DFT results

MgSc3Au2 (space group Pmc21), Pb substituting for Mg, 1 in 4 by r²SCAN => density of states within about 0.4 eV of the Fermi level 0.613 states/eV per atom